amorphous SiO2 with 4.1 OH/nm², reaction C3H9OSi* + H* → C3H10OSi at a full inhibitor layer of hexamethyldisilazane (bound by SiMe3(NHSiMe3) + H* → SiC3H9* + SiC3H11N; 2.8 per nm²), 1.45 nm² supercell | transition-state theory on HSE06-D3(BJ)//r²SCAN+rVV10 (remark: r2SCAN+rVV10 missed its lab check on layers' densities and losses; one patch of a glass that a learned potential made; the slab has a lower form; with estimated vibrations) | −kB d ln k_des/d(1/T) of the gaseous product at 250 °C: 0.63 eV | log10 of the desorption rate constant of the gaseous product in s⁻¹ at 250 °C: 11.3
Si(100)-(2×1) with the dangling bond of every dimer atom saturated by one Cl, surface Cl atom (bonded to Si, and to Al of the adsorbate; 0.1 Å below the adsorbate-free surface's top heavy atom) beside intact adsorbed AlCl3, θ = 0.85 nm⁻² | HSE06 ΔSCF on r²SCAN+rVV10 geometries (remark: its lab check passed, but had no case like this) | chlorine 2p3/2 ionisation energy referred to the adsorbate-free surface's vacuum level after calibration against a single measured line: 205.16 eV